First-principles data

Task: estimate the r²SCAN on HSE06 geometries result for Si on Hf's site next to a vacancy of O in monoclinic HfO2 (space group P21/c) (charge +1, spin 1/2, on the O site with 3 Hf at a mean 2.08 Å, about C1 symmetry) (remark: this charge is never the stable one).
Answer: net spin magnetization summed over all Hf sites 0.64 electrons, net spin magnetization summed over all O sites 0.35 electrons and net spin magnetization summed over all Si sites 0.01 electrons